Computed values

AlN in the flat-layer P6_3/mmc-type hexagonal structure (planarity imposed), with Zn on 16.7% and Si on 16.7% of cation sites, epitaxial constraint: wurtzite-phase (0001), biaxial strain -2%, single quasirandom configuration, Al₃₂Zn₈Si₈N₄₈; r2SCAN (remark: not checked against measurements); energy difference from the wurtzite film, E − E_film(wurtzite) 625.7 meV per formula unit
layered hexagonal AlN with Hf donors on 6.25% of the cation sublattice and compensating metal-site vacancies on 2.08% of it, flat layers imposed, epitaxial constraint: wurtzite-phase (0001), biaxial strain +3%, single quasirandom configuration, Al₄₄Hf₃N₄₈; r2SCAN+rVV10 (remark: not checked against measurements); energy difference from the wurtzite film, E − E_film(wurtzite) 163.1 meV per formula unit
AlN in the flat-layer P6_3/mmc-type hexagonal structure (planarity imposed), with Zn on 8.33% and Ti on 8.33% of cation sites, epitaxial constraint: wurtzite-phase (0001), biaxial strain +2%, single quasirandom configuration, Al₄₀Zn₄Ti₄N₄₈; HSE06 on r2SCAN+rVV10 geometries (remark: not checked against measurements); energy difference from the wurtzite film, E − E_film(wurtzite) 221.9 meV per formula unit
AlN in the flat-layer P6_3/mmc-type hexagonal structure (planarity imposed), with Ca on 16.7% and Ti on 16.7% of cation sites, epitaxial constraint: wurtzite-phase (0001), biaxial strain -2%, single quasirandom configuration, Al₃₂Ca₈Ti₈N₄₈; r2SCAN+rVV10 (remark: not checked against measurements); energy difference from the wurtzite film, E − E_film(wurtzite) 479.7 meV per formula unit
layered hexagonal (held flat) AlN with Mg on 16.7% of the cation sites and Ti on 16.7% of the cation sites, clamped to the wurtzite phase's (0001) plane at -2% biaxial strain, one quasi-random Al32Mg8Ti8N48 cell; HSE06 on r2SCAN+rVV10 geometries (remark: not checked against measurements); energy difference from the wurtzite film, E − E_film(wurtzite) 406.7 meV per formula unit